Q: What does EAM (force field) give for Ta5W4Al (space group #123)?
A: The C44 is 100.3 GPa, the Voigt-Reuss-Hill Poisson ratio ν_VRH is 0.319, the polycrystalline longitudinal sound velocity is 4.396 km/s, the polycrystalline shear wave velocity is 2.266 km/s and the elastic Debye temperature θD is 293.4 K.

Task: estimate the SevenNet-l3i5 (machine-learned potential) result for MoPd5 (space group P-62m).
Answer: C44 40.29 GPa, Voigt-Reuss-Hill Poisson ratio ν_VRH 0.381, polycrystalline longitudinal sound velocity 4.535 km/s, polycrystalline shear wave velocity 1.988 km/s and elastic Debye temperature θD 269.6 K

Task: estimate the SevenNet-0 (machine-learned potential) result for MgPbSe2 (space group #123).
Answer: C44 21.75 GPa, Voigt-Reuss-Hill Poisson ratio ν_VRH 0.288, polycrystalline longitudinal sound velocity 3.982 km/s, polycrystalline shear wave velocity 2.172 km/s and elastic Debye temperature θD 243.5 K

Task: estimate the PET-OMat-S (machine-learned potential) result for Fe5Si (space group #164).
Answer: C44 68.74 GPa, Voigt-Reuss-Hill Poisson ratio ν_VRH 0.293, polycrystalline longitudinal sound velocity 5.972 km/s, polycrystalline shear wave velocity 3.231 km/s and elastic Debye temperature θD 480.7 K

Q: What does PET-OMat-S (machine-learned potential) give for Mg3BN3 (space group P4/mmm)?
A: The C44 is 33.74 GPa, the Voigt-Reuss-Hill Poisson ratio ν_VRH is 0.291, the polycrystalline longitudinal sound velocity is 8.173 km/s, the polycrystalline shear wave velocity is 4.433 km/s and the elastic Debye temperature θD is 664.0 K.

Q: What does PET-OMat-S (machine-learned potential) give for V5CoSi2 (space group P-4m2)?
A: The C44 is 84.77 GPa, the Voigt-Reuss-Hill Poisson ratio ν_VRH is 0.282, the polycrystalline longitudinal sound velocity is 7.225 km/s, the polycrystalline shear wave velocity is 3.980 km/s and the elastic Debye temperature θD is 568.1 K.

Task: estimate the PET-MAD-S 1.6+D3(BJ) (machine-learned potential) result for Mg2Cd3Se3Te2 (space group #160).
Answer: C44 13.75 GPa, Voigt-Reuss-Hill Poisson ratio ν_VRH 0.344, polycrystalline longitudinal sound velocity 3.652 km/s, polycrystalline shear wave velocity 1.780 km/s and elastic Debye temperature θD 192.0 K

Q: What does MACE-MPA-0 (machine-learned potential) give for Co4Ga (space group #87)?
A: The C44 is 112.0 GPa, the Voigt-Reuss-Hill Poisson ratio ν_VRH is 0.321, the polycrystalline longitudinal sound velocity is 5.468 km/s, the polycrystalline shear wave velocity is 2.809 km/s and the elastic Debye temperature θD is 415.5 K.

Task: estimate the MACE-MPA-0 (machine-learned potential) result for MnPdGa2 (space group #123) (remark: not the ground state).
Answer: C44 55.93 GPa, Voigt-Reuss-Hill Poisson ratio ν_VRH 0.396, polycrystalline longitudinal sound velocity 4.088 km/s, polycrystalline shear wave velocity 1.699 km/s and elastic Debye temperature θD 234.9 K

Task: estimate the SevenNet-0 (machine-learned potential) result for CuIn2PSe2 (space group #119).
Answer: C44 25.02 GPa, Voigt-Reuss-Hill Poisson ratio ν_VRH 0.325, polycrystalline longitudinal sound velocity 3.951 km/s, polycrystalline shear wave velocity 2.011 km/s and elastic Debye temperature θD 227.4 K

Task: estimate the PET-OMat-S (machine-learned potential) result for BaCo3Ni2 (space group #191).
Answer: C44 36.37 GPa, Voigt-Reuss-Hill Poisson ratio ν_VRH 0.396, polycrystalline longitudinal sound velocity 3.712 km/s, polycrystalline shear wave velocity 1.543 km/s and elastic Debye temperature θD 208.5 K

Q: What does MACE-MPA-0 (machine-learned potential) give for FePt3 (space group #166)?
A: The C44 is 55.80 GPa, the Voigt-Reuss-Hill Poisson ratio ν_VRH is 0.361, the polycrystalline longitudinal sound velocity is 4.417 km/s, the polycrystalline shear wave velocity is 2.060 km/s and the elastic Debye temperature θD is 280.4 K.

Q: What does Stillinger-Weber (force field) give for Zn4STe3 (space group #160)?
A: The C44 is 24.12 GPa, the Voigt-Reuss-Hill Poisson ratio ν_VRH is 0.329, the polycrystalline longitudinal sound velocity is 4.589 km/s, the polycrystalline shear wave velocity is 2.317 km/s and the elastic Debye temperature θD is 260.7 K.

In the lab, CdO (Fm-3m) shows a Debye temperature of 415 K (cubic).
Q: What does DFT (LDA) give for rock-salt cadmium oxide?
A: The C44 is 52.32 GPa, the Voigt-Reuss-Hill Poisson ratio ν_VRH is 0.340, the polycrystalline longitudinal sound velocity is 5.355 km/s, the polycrystalline shear wave velocity is 2.634 km/s and the elastic Debye temperature θD is 378.8 K.

Q: What does SevenNet-0 (machine-learned potential) give for BaMn4O7 (space group #176) (remark: not the ground state)?
A: The C44 is 27.81 GPa, the Voigt-Reuss-Hill Poisson ratio ν_VRH is 0.355, the polycrystalline longitudinal sound velocity is 5.252 km/s, the polycrystalline shear wave velocity is 2.487 km/s and the elastic Debye temperature θD is 345.8 K.

Q: What does DFT (r2SCAN) give for LiTaPtZn (space group F-43m)?
A: The C44 is 131.8 GPa, the Voigt-Reuss-Hill Poisson ratio ν_VRH is 0.300, the polycrystalline longitudinal sound velocity is 4.654 km/s, the polycrystalline shear wave velocity is 2.488 km/s and the elastic Debye temperature θD is 339.9 K.